According to PBEsol, a neutral Cu vacancy (5-fold site) in LaCu3Ga4 [P4/mmm] (32-atom cell) has a density of states N(E) averaged over approximately EF ± 0.4 eV of 0.442 states/eV per atom.
According to HSE06, a substitutional lead impurity at the magnesium site in tetragonal Mg2Rh2Sr [I4/mmm] (1 in 10) has a density of states N(E) averaged over approximately EF ± 0.4 eV of 0.295 states/eV per atom.
According to HSE06+D3(BJ), trigonal HfTe6Ti2 [P-31c] has a density of states N(E) averaged over approximately EF ± 0.4 eV of 0.289 states/eV per atom.
According to rVV10, HfFe4Pt [F-43m] has a density of states N(E) averaged over approximately EF ± 0.4 eV of 0.993 states/eV per atom, a spin polarization near EF of -18.59 % and a highest spin magnetic moment among all atomic sites of 1.860 Bohr magnetons.
At the r²SCAN level, a substitutional tin impurity at the phosphorus site (next to 1 Al and 3 Ga) in trigonal AlGa7N6P2 [P3m1] (1 in 8) shows a density of states N(E) averaged over approximately EF ± 0.4 eV of 0.070 states/eV per atom.
According to HSE06, a neutral Rh vacancy in TiRh2Al [I4/mmm] (32-atom cell) has a density of states N(E) averaged over approximately EF ± 0.4 eV of 0.239 states/eV per atom.
According to MVS, rhombohedral Cu3VZr2 [R-3m] has a density of states N(E) averaged over approximately EF ± 0.4 eV of 1.013 states/eV per atom, a spin polarization near EF of -3.88 % and a highest spin magnetic moment among all atomic sites of 1.843 Bohr magnetons.
According to rVV10, a neutral vacant tellurium site (site 2 of 10) in monoclinic Ta4Te10W [Cm] (45-atom cell) has a density of states N(E) averaged over approximately EF ± 0.4 eV of 0.570 states/eV per atom.
According to r2SCAN+SOC, a neutral lanthanum-on-gold antisite defect in cubic Au4Ca3La [Im-3m] (32-atom cell) has a density of states N(E) averaged over approximately EF ± 0.4 eV of 0.620 states/eV per atom.
According to HSE06, tetragonal HfN2W3 [P4mm] has a density of states N(E) averaged over approximately EF ± 0.4 eV of 0.230 states/eV per atom.
At the AM05 level, Au substituting for Cu (site 3 of 3) in Ca2Cu4AlGe3 [C222] (1 in 12) shows a density of states N(E) averaged over approximately EF ± 0.4 eV of 0.381 states/eV per atom.
According to r2SCAN+SOC, tetragonal Bi4Ca2Ga [I4/mmm] (remark: doubtful) has a density of states N(E) averaged over approximately EF ± 0.4 eV of 0.402 states/eV per atom.
According to PBEsol, trigonal Ba3MnO6Sb2 [P-3m1] has a density of states N(E) averaged over approximately EF ± 0.4 eV of 0.198 states/eV per atom, a spin polarization near EF of 19.93 %, a GH of 46.02 GPa, an E_VRH of 114.7 GPa, an elastic tensor component C11 of 148.7 GPa and an elastic tensor component C12 of 47.26 GPa.
According to LDA, a substitutional platinum impurity at the palladium site (10-fold site) in monoclinic As4Co2Pd2Ti3 [Pm] (1 in 6) has a density of states N(E) averaged over approximately EF ± 0.4 eV of 0.687 states/eV per atom.
According to BEEF-vdW, monoclinic C6Hf3Nb2Ta [C2/m] has a density of states N(E) averaged over approximately EF ± 0.4 eV of 0.301 states/eV per atom.
According to r2SCAN+D3(BJ)-ATM, In substituting for Ti in Ti2GaN [P63/mmc] (6.25% In) has a density of states N(E) averaged over approximately EF ± 0.4 eV of 0.425 states/eV per atom.
At the mBEEF level, hexagonal GaHf2Mn3 [P6_3/mmc] shows a density of states N(E) averaged over approximately EF ± 0.4 eV of 0.839 states/eV per atom.
At the PBEsol level, a neutral manganese-on-gold antisite defect in cubic Au2GaMn [Fm-3m] (32-atom cell) shows a density of states N(E) averaged over approximately EF ± 0.4 eV of 0.475 states/eV per atom, a spin polarization near EF of -24.40 %, a net spin magnetisation per cell of 33.93 Bohr magnetons and a highest spin magnetic moment among all atomic sites of 3.866 Bohr magnetons.
At the HSE06 level, a substitutional cadmium impurity at the germanium site (next to 6 Pd and 3 Ti) in hexagonal GePdTi [P-62m] (1 in 9) (remark: doubtful: the average over energy may be far from the value at the Fermi level itself, and can even change the other way) shows a density of states N(E) averaged over approximately EF ± 0.4 eV of 0.432 states/eV per atom.
At the HISS level, Pb substituting for Ga (3-fold site) in Ba2Sr3InGa5 [P-6m2] (1 in 20) shows a density of states N(E) averaged over approximately EF ± 0.4 eV of 0.482 states/eV per atom.
At the PBEsol level, Ge4P7N [R3] shows a density of states N(E) averaged over approximately EF ± 0.4 eV of 0.259 states/eV per atom.
According to N12, trigonal HfIr2Sc2 [P-3m1] has a density of states N(E) averaged over approximately EF ± 0.4 eV of 0.641 states/eV per atom.
At the PBEsol level, a neutral Ni vacancy in Hf3Rh3Ni2B [P-62m] (27-atom cell) shows a density of states N(E) averaged over approximately EF ± 0.4 eV of 0.498 states/eV per atom.
According to r²SCAN, a neutral Al-on-Ti antisite (next to 6 Al, 4 Pd and 4 Ti) in Ti3Pd2Al2 [R-3m] (28-atom cell) has a density of states N(E) averaged over approximately EF ± 0.4 eV of 0.536 states/eV per atom, a spin polarization near EF of 18.44 %, a net spin magnetisation per cell of 12.87 Bohr magnetons and a highest spin magnetic moment among all atomic sites of 1.258 Bohr magnetons.
At the LDA level, orthorhombic HfTa5W6 [Immm] shows a density of states N(E) averaged over approximately EF ± 0.4 eV of 0.874 states/eV per atom.
According to r²SCAN, a neutral vacant chromium site in cubic Al7Cr [Fm-3m] (32-atom cell) has a density of states N(E) averaged over approximately EF ± 0.4 eV of 0.376 states/eV per atom, a spin polarization near EF of 1.66 %, a net spin magnetisation per cell of 9.991 Bohr magnetons and a highest spin magnetic moment among all atomic sites of 3.273 Bohr magnetons.
At the LDA level, PuIr2 [Fd-3m] shows a density of states N(E) averaged over approximately EF ± 0.4 eV of 2.169 states/eV per atom, a spin polarization near EF of 70.80 % and a highest spin magnetic moment among all atomic sites of 4.701 Bohr magnetons.
According to HSEsol, a substitutional antimony impurity at the arsenic site (next to 1 As) in orthorhombic ordered In0.5Al0.5As [Amm2] (1 in 18) has a density of states N(E) averaged over approximately EF ± 0.4 eV of 0.280 states/eV per atom.
At the LDA level, Ba2RhPdGa [P4/nmm] shows a density of states N(E) averaged over approximately EF ± 0.4 eV of 0.474 states/eV per atom.
At the rVV10 level, cubic Fe5Hf [F-43m] shows a density of states N(E) averaged over approximately EF ± 0.4 eV of 0.921 states/eV per atom, a spin polarization near EF of -25.18 % and a highest spin magnetic moment among all atomic sites of 2.821 Bohr magnetons.
According to PBEsol, Sn3Ge3Si4 [Cm] has a density of states N(E) averaged over approximately EF ± 0.4 eV of 0.068 states/eV per atom.
At the SOGGA level, orthorhombic AlS3Y4 [Cmmm] shows a density of states N(E) averaged over approximately EF ± 0.4 eV of 0.382 states/eV per atom.